First-principles data

Formula; Space group; Functional; Result
(100) antiperovskite Mg3SbN surface; -; r²SCAN; ionization energy 4.8 eV
AlGa2N3; Imm2; DD-RSH-CAM with spin-orbit coupling; calculated excess of the least direct gap over the band gap by DD-RSH-CAM 0.00 eV
GaRh3Sb; P-6m2; r²SCAN; formation energy -0.4 eV per atom
Cs4Na3CaSbTe3; C2/m; HSE06+D3; magnetic moment 0.0 μB per atom